Calculated properties

* Mo in Im-3m, cleavage through a sheet of Fe on Mo sites in the (100) plane, 2.52 Fe per nm² or 1 per 4 primitive cells of the plane, neutral cell, cut between atomic planes 1.58 Å apart: r2SCAN+rVV10 on r2SCAN geometries (remark: not checked against measurements; r2SCAN probably overstates the clean faces' magnetism) W$_{sep}$(with Fe) − W$_{sep}$(pure) per Fe atom for rigid cleavage -1.07 eV, peak cohesive stress in unrelaxed cleavage, approximated by the stress at r2SCAN's peak-stress opening 43.1 GPa, estimated change in peak cohesive stress (σ$_{max}$ − σ$_{max}$,pure)/σ$_{max}$,pure at the r2SCAN peak-traction opening -3.5 %